Within ωB97M-V/SMD//B3LYP-D4, the first intermediate in the aqueous cleavage of the Ge-O bond of Ge(OH)-OGeOH (a cluster model of GeO) by H2O2 (keeping its O-O bond) (3 further explicit waters, etchant at 1 mol/L, associative path; at this point: adduct) is found to have a Ge-O Wiberg bond order (bond to the leaving group) of 0.69, an intrinsic atomic orbital charge on the central Ge of 0.84 e and an intrinsic atomic orbital charge on the leaving O of -0.89 e.
An O atom (neighbours In at 2.09 Å (which has 6 O), In at 2.09 Å (6 O), In at 2.11 Å (5 O); 3.87 Å from the defect) at an O vacancy holding one H (charge -1; as H on metal; the missing O was bonded to 3 In; nearest metals In at 1.7 Å, In at 1.9 Å, In at 2.2 Å, In at 3.3 Å and In at 3.7 Å) in glassy In2O3 was studied in HSE06 on r2SCAN geometries (remark: such values missed their lab check; a learned potential made the glass; the structure isn't a minimum in HSE06; it may ionize in a larger cell; metals trap two of the electrons, and in HSE06 such forms are almost never as stable as charge +1; the sign means little, as η is near 1), where its quadrupole coupling C_Q of ¹⁷O equals -1.66 MHz and its field-gradient asymmetry η equals 0.95.
The etch step *Y + *OH + HF(g) + HF(g) → *Y-F + HF(g) + H2O(g) (HF turning OH into H2O, with a second HF as the proton's relay) on hydroxylated bixbyite Y2O3(111), with 3.1 bridging OH per nm² (1.94 nm² cell) was studied in ωB97M-V//r2SCAN+rVV10 (remark: not checked against measurements; a barrierless path may exist; a higher saddle may lie on the way; the product is barely a minimum; the saddle covers only a later part of the step; the saddle covers only part of the step; the saddle may be that of another motion), where its reverse barrier (from the adsorbed products) equals 0.01 eV.
A C atom (bonded to O and 2 C, and to O of the surface) of intact adsorbed hexafluoroacetylacetone (enol) on hydroxylated wurtzite ZnO(0001), with 5.6 bridging OH per nm² (coverage 0.92 per nm²) was studied in PBEsol ΔSCF on r2SCAN+rVV10 geometries (remark: its lab check passed, but had no case like this; the slab has an unscreened polarization field; the slab's own field lowers the top's lines by roughly 0.2 eV against the substrate's; a bond of the surface opens), where its core-level C 1s binding energy (from the vacuum level of the adsorbate-free surface, calibrated to one measured line) equals 291.45 eV.
Within PBEsol on r2SCAN geometries, one impact of a neutral 50 eV Ar atom on initially bare Si(100), with buckled dimers (p(2×2)), after adding 10.2 Cl per nm² (incident along the normal, aimed at a point 0.1 Å from the middle of the widest gap between the top atoms, on a line that passes 0.29 Å from Cl 1.1 Å below the top and 0.60 Å from Si 3.0 Å below the top, slab at 0 K, at the moment of the greatest force on the projectile) (remark: not checked against measurements; one trajectory, not a mean) is found to have a potential energy (relative to the slab at rest and the projectile far away) of 24.32 eV.
Within RPBE//rev-vdW-DF2, the elementary step NH3* + O* → NH2* + OH* on Pt(111) (remark: not checked against measurements) is found to have a reaction energy (each species adsorbed separately) of 0.64 eV.
the reaction Ni(CH2CHCH2)(Cp)* → Ni(CH2CCH2)(Cp)* + H* on Ni-terminated δ-Ni2Si(100) (axes b < a < c) precovered with 3.8 Cl per nm² (1.05 nm² surface supercell) was studied in harmonic transition-state theory on r2SCAN+rVV10//rev-vdW-DF2 (remark: the same calculation in rev-vdW-DF2 missed its lab check on clean surfaces' barriers; the layer rearranges into a higher form than its reference, and a lower one may exist; may be too fast, as any rise to the separated fragments isn't counted), where its log10 of the forward rate constant in s⁻¹ (200 °C) equals -0.6, its log10 of the forward rate constant in s⁻¹ (300 °C) equals 1.8, its log10 of the forward rate constant in s⁻¹ (400 °C) equals 3.5 and its log10 of the reaction probability per collision from the gas (300 °C, if the layer doesn't block it) equals 0.0.
Within hybrid DFT (HSE06), an Os dopant on a Hf site (Os_Hf) in m-HfO2 (charge +2, spin 1, about C1 symmetry, nucleus: O with 1 Os at 2.02 Å and 3 Hf at 2.23 to 2.35 Å, 2.02 Å from the atom with the most spin) is found to have a principal ¹⁷O hyperfine value (smallest in size) of -4.19 MHz, a principal ¹⁷O hyperfine value (middle in size) of 5.18 MHz, a principal ¹⁷O hyperfine value (largest in size) of -13.7 MHz and a core-polarization part of the isotropic ¹⁷O hyperfine coupling of 4.88 MHz.
The ligand transfer F* + CCl4 → Cl* + CFCl3, which hands Cl to a top Zr atom (originally bonded to 5 F and 3 O) on fluorinated monoclinic ZrO2(-111) surface at a F coverage of 18.0 nm⁻² (surface unit cell of 1.33 nm²) was studied in rev-vdW-DF2//r2SCAN+rVV10 (remark: not checked against measurements; other bonds change too; the product has a lower form; the starting site has a lower form; the surface is metastable, as it has a lower form), where its reaction energy (from the separated reactants to the separated products) equals 1.01 eV and its desorption energy of the gaseous product equals 0.39 eV.
An O atom (bonded to 2 Ga and 1 Zn; 3.41 Å from the defect) at interstitial H (charge +1; as a hydroxyl; nearest metals Zn at 2.4 Å, Ga at 2.4 Å, Zn at 2.5 Å, Zn at 2.7 Å and Ga at 2.9 Å) in amorphous gallium-zinc oxide (1:2 Ga:Zn) was studied in DFT (r2SCAN) (remark: not checked against measurements; a learned potential made the glass; without the cell's charged background, about 0.2 eV higher per unit of positive charge; with the core hole its sign may differ), where its initial-state O 1s binding-energy shift (relative to its element's mean in the defect-free film) equals 0.49 eV and its initial-state O 1s binding-energy shift (relative to the same atom without the defect) equals 0.07 eV.
An Ag dopant on a Hf site (Ag_Hf) in HfZrO4 in Pc (polar orthorhombic phase, Hf and Zr in alternate (001) planes, charge 0, spin 1/2, about C1 symmetry, nucleus: Zr with 7 O at 2.02 to 2.27 Å, 2.1 Å from the atom with the most spin) was studied in PBEsol on HSE06 geometries, where its net spin on the atom (in its Voronoi cell) equals -0.011 electrons.
Within DFT (r2SCAN), an O atom (bonded to 2 In and 2 Ga at 1.92 to 2.17 Å) in amorphous indium-gallium oxide (2:1 In:Ga) (non-defective cell, melt-quench realization 4) (remark: such values missed their lab check; a learned potential made the glass) is found to have a quadrupole coupling C_Q of ¹⁷O of -2.42 MHz and a field-gradient asymmetry η of 0.56.
Within LAK with a full core hole on r2SCAN geometries, an O atom (neighbours Zn at 1.99 Å (which has 4 O), Zn at 2.05 Å (4 O), Zn at 2.06 Å (4 O), In at 2.26 Å (5 O)) in amorphous indium-zinc oxide (1:1 In:Zn) (non-defective cell, melt-quench realization 6, spectrum broadened by 1 eV, photon energies calibrated using the experimental ZnO peak) (remark: such values missed their lab check; a learned potential made the glass) is found to have an onset of the O K-edge absorption (where the cross-section reaches 0.25 Mb) of 531.37 eV, a centroid of the O K-edge absorption (over 528 to 548 eV) of 538.26 eV, a peak energy of the O K-edge absorption (1st of 3 peaks) of 533.6 eV, a peak energy of the O K-edge absorption (2nd of 3 peaks) of 535.4 eV and a peak energy of the O K-edge absorption (3rd of 3 peaks) of 539.9 eV.
Within r2SCAN+rVV10//rev-vdW-DF2, the splitting of adsorbed CN into adsorbed carbon and nitrogen atoms on the (111) surface of iridium already carrying 5.8 nitrogen atoms per square nanometer (1.03 nm² surface supercell) (remark: not checked against measurements) is found to have a reaction energy (each species adsorbed separately) of 1.12 eV.
Within hybrid DFT (HSE06), interstitial H near the interface of amorphous Al2O3 on amorphous Si3N4 (4.6 Å into the amorphous Al2O3 from interface 1, bonded to 1 O at charge +1, bonded to 1 Al at charge -1) (remark: one site in one model; the H stays a proton, with its electrons on the stack's own atoms) is found to have a net spin moment (charge state 0) of 1 μB, a length of the H atom's shortest bond, to O (charge state 0) of 0.984 Å, an intrinsic atomic orbital (IAO) charge of the H atom (charge state 0) of 0.35 e and a largest Hirshfeld spin of one atom, on Al (charge state 0) of 0.44 μB.
An H atom (neighbours Zn at 1.74 Å (which has 3 O), In at 2.04 Å (4 O); nearest O at 2.87 and 2.98 Å; H at 2.18 Å) at an O vacancy holding two H (charge +2; as one H on metal and a hydroxyl; the missing O was bonded to 1 In and 2 Zn; nearest metals Zn at 1.7 Å, In at 2.1 Å, Zn at 2.5 Å, In at 3.4 Å and In at 3.5 Å) in amorphous indium-zinc oxide (2:1 In:Zn) was studied in HSE06 on r2SCAN geometries (remark: such values missed their lab check, which had only other elements; a learned potential made the glass), where its quadrupole coupling C_Q of ²H equals 0.059 MHz and its field-gradient asymmetry η equals 0.06.
A C atom (bonded to 3 H and N; one of 2 alike) of intact adsorbed HNMe2 on clean cubic TaN(100) in a distorted geometry (adsorbed at an areal density of 0.65/nm²) was studied in r2SCAN ΔSCF on r2SCAN+rVV10 geometries (remark: not checked against measurements; the thin slab distorts; the surface is metastable, as it has a lower form; the slab is probably too thin, so it may be 0.4 eV off), where its core-level C 1s binding-energy shift (relative to C bonded to 3 H and N in gaseous HNMe2, after adding the adsorbate-free surface's work function) equals -1.11 eV, its initial-state part of the C 1s shift (relative to C bonded to 3 H and N in gaseous HNMe2, after adding the adsorbate-free surface's work function) equals 1.21 eV and its final-state (screening) part of the C 1s shift (relative to C bonded to 3 H and N in gaseous HNMe2, after adding the adsorbate-free surface's work function) equals -2.32 eV.
Within r2SCAN on r2SCAN+rVV10 geometries, intact adsorbed HfCp(NMe2)3 on amorphous SiO2 bearing 4.1 fluorine atoms per square nanometer (adsorbed at an areal density of 0.69/nm²) (remark: one small patch, and a learned potential made the glass; the surface is metastable, as it has a lower form) is found to have a shift of the vacuum level by the adsorbate (relative to the adsorbate-free surface) of -0.98 eV.
One Xe atom in GeSe2 with an amorphous structure (guest in the most stable position of one cell, its centre 3.24 Å from the nearest atom of the empty glass, nearest guest–host pair Xe–Se at 3.78 Å) was studied in r2SCAN on r2SCAN+rVV10 geometries (remark: not checked against measurements; a learned potential made the glass), where its solution energy (from the free gas, negative if bound) equals 0.18 eV.
Within harmonic transition-state theory on optB88-vdW//rev-vdW-DF2, the AlH(CH3)2* → AlH(CH3)* + CH3* step on a mixed Al/Ir-terminated IrAl(110) slab carrying 9.8 co-adsorbed F per nm² (1.02 nm² surface supercell) (remark: the same calculation in rev-vdW-DF2 missed its lab check on clean surfaces' barriers; the layer has a lower arrangement that the search missed; the saddle has no imaginary mode on a rigid slab; the surface itself rearranges; the layer rearranges into a higher form than its reference, and a lower one may exist; the search may have missed a lower arrangement of the layer; may include a further rebuilding of the surface) is found to have a log10 of the reaction probability per collision from the gas (300 °C, if the layer doesn't block it) of 0.0.
Within r2SCAN with a full core hole, an O atom (neighbours Ga at 1.83 Å (which has 4 O), Zn at 1.88 Å (4 O), In at 2.15 Å (6 O)) in amorphous indium gallium zinc oxide with an atomic ratio of In:Ga:Zn = 1:4:1 (non-defective cell, melt-quench realization 8, spectrum broadened by 1 eV, photon energies calibrated using the experimental ZnO peak) (remark: not checked against measurements; a learned potential made the glass) is found to have a peak cross-section of the O K-edge absorption (1st of 4 peaks) of 1.08 Mb, a peak cross-section of the O K-edge absorption (2nd of 4 peaks) of 0.96 Mb, a peak cross-section of the O K-edge absorption (3rd of 4 peaks) of 0.99 Mb and a peak cross-section of the O K-edge absorption (4th of 4 peaks) of 0.40 Mb.
MoF5 + SiCl4 → MoClF4 + SiCl3F (gas-phase ligand exchange) was studied in transition-state theory with Eckart tunneling on PW6B95-D3(BJ)//ωB97X-D3(BJ) (remark: not checked against measurements), where its log10 of the rate constant in cm³ molecule⁻¹ s⁻¹ (100 °C, high-pressure limit) equals -19.4, its log10 of the rate constant in cm³ molecule⁻¹ s⁻¹ (200 °C, high-pressure limit) equals -18.5, its log10 of the rate constant in cm³ molecule⁻¹ s⁻¹ (300 °C, high-pressure limit) equals -17.9 and its log10 of the rate constant in cm³ molecule⁻¹ s⁻¹ (400 °C, high-pressure limit) equals -17.4.
an extra Cu atom in amorphous Y2Si2O7 (charge 0, mean over cells' lowest sites) was studied in DFT (r2SCAN) (remark: a learned potential made the glass; charge or spin leaves the guest in some cells), where its Bader charge of Cu equals 0.39 e.
Within hybrid DFT (HSE06), an Ir dopant on an Al site (Ir_Al) in wurtzite AlN (charge 0, spin 1, about C3v symmetry, nucleus: Al with 4 N at 1.85 to 1.89 Å, 3.16 Å from the atom with the most spin, mean of 6 alike) (remark: the isotropic part lacks core polarization) is found to have an isotropic ²⁷Al hyperfine coupling a of 6.60 MHz and an axial ²⁷Al hyperfine coupling b (A∥ = a + 2b) of 0.65 MHz.